DFT results

Compound  Symmetry  System  Theory  Density of electronic states g(E) within roughly 0.2 eV on either side of the Fermi level [states/eV per atom]
Zr2Ti2Si3Ge  Pm  -  optB88-vdW  0.281
Co₄GeTi  P6̄m2  5 GPa  PBE  1.018